Simulation summary

When an O atom (bonded to 3 In and 1 Zn; 3.52 Å from the defect) at interstitial H (charge -1; as H on metal; nearest metals In at 1.8 Å, In at 2.0 Å, Ga at 3.0 Å, Ga at 3.0 Å and In at 3.1 Å) in amorphous InGaZnO4 is calculated with HSE06 on r2SCAN geometries (remark: such values missed their lab check; a learned potential made the glass; usually not the lowest form at this charge; includes a lasting rearrangement of the glass), the quadrupole coupling C_Q of ¹⁷O is 1.65 MHz.